First-principles data

Within HSE06@PBE, MgZn2Se3 [Imm2] is found to have a calculated minimum direct band gap of 2.707 eV.

Within SevenNet-0 (machine-learned potential), GeSi$_4$C$_4$Sn [No. 156] ((11-20) plane strained biaxially by +1.6%) is found to have an atomic volume of 13.7 Å³ per atom.